DFT results

Calculations on orthorhombic SnPbTeSe (Pmm2) (uniaxial strain ∥ [100]: -0.5%) with r2SCAN yield a mean atomic volume of 31.7 Å³/atom.
With HSE06, we obtain for Cs2ScAgH6 (Fm-3m) a density of 4.213 g/cc, a mean nearest-neighbour distance of 2.291 Å, a length of lattice vector a of 8.748 Å and an avg. 1NN shell distance (H site) of 2.058 Å.